Simulation summary

LiBiSe2 (lithium bismuth selenide) (space group No. 99)
functional: r2SCAN
hole mass (harmonic mean over directions): 0.149 m_e

La2BiAlO6 (lanthanum bismuth aluminum oxide) (space group No. 187)
functional: PBE
hole mass (harmonic mean over directions): 1.143 m_e

HfZrSnO6 (space group P3m1), at 10 GPa
functional: PBE
hole mass (harmonic mean over directions): 0.975 m_e

Pb3SO6 (space group No. 63)
functional: rev-vdW-DF2
remark: doubtful
hole mass (harmonic mean over directions): 4.164 m_e

BeSeO4 (space group No. 82)
functional: LDA
remark: doubtful
hole mass (harmonic mean over directions): 2.673 m_e

Cd4S3Se (space group No. 156)
functional: PBEsol
hole mass (harmonic mean over directions): 0.278 m_e

Mg2ZrSiO6 (space group No. 146)
functional: RPBE
remark: doubtful
hole mass (harmonic mean over directions): 2.607 m_e

GaBP2 (space group No. 160)
functional: WC
remark: doubtful: the gap is so narrow that the bands may be inverted
hole mass (harmonic mean over directions): 0.258 m_e

HfZrO4 (space group Pc), +1% biaxial strain in the (001) plane, other dimensions held
functional: PBEsol
hole mass (harmonic mean over directions): 1.742 m_e
energy relative to the unstrained cell: 3.237 meV/atom
mean in-plane stress, positive in tension: 5.143 GPa

CaH4ZnO4, two-dimensional (2D) nanosheet, biaxial strain ε∥ = +0.5%
functional: PBE
remark: doubtful
hole mass (harmonic mean over directions): 1.305 m_e

ZrSn3S8 (zirconium tin sulfide), two-dimensional (2D) nanosheet, uniaxial strain εyy = +1.5%, y in-plane and ⊥ shortest lattice vector
functional: PBE
hole mass (harmonic mean over directions): 0.376 m_e
energy relative to the unstrained cell: 1.351 meV/atom
uniaxial stress, positive in tension: 0.848 N/m

Cd3ZnS4 (cadmium zinc sulfide) (space group No. 156), under biaxial strain of +2.4% in the (0001) plane, other dimensions fixed
functional: LDA
hole mass (harmonic mean over directions): 0.314 m_e
energy relative to the unstrained cell: 10.99 meV/atom
mean in-plane stress, positive in tension: 3.351 GPa

HfZr3S8 (hafnium zirconium sulfide) (space group No. 115)
functional: r²SCAN+D3(BJ)
hole mass (harmonic mean over directions): 0.419 m_e

Cs2LiInCl6 (cesium lithium indium chloride) (space group No. 166)
functional: LDA
hole mass (harmonic mean over directions): 1.332 m_e

BaSrZr2O6 (barium strontium zirconium oxide) (space group No. 38), under +1.5% shear between [010] and [001]
functional: optB86b-vdW
remark: doubtful
hole mass (harmonic mean over directions): 1.412 m_e

Zn3S2Se (space group No. 156)
functional: PBE
hole mass (harmonic mean over directions): 0.324 m_e